First-principles data

PBEsol on HSE06 geometries gives the magnesium–fluorine complex (Mg_Al–F_O) in alpha-Al₂O₃ in R3̄c (charge +1, spin 1/2, about C1 symmetry, nucleus: F with 2 Al at 1.88 to 2.06 Å and 1 Mg at 1.93 Å, part of the defect, 4.11 Å from the atom with the most spin) (remark: HSE06, which gave the structure, may spread the hole too far; in a test radical the isotropic part was over 25% off the all-electron value) an isotropic ¹⁹F hyperfine coupling constant of -0.85 MHz and an anisotropic ¹⁹F hyperfine constant b (A∥ = a + 2b) of 0.77 MHz.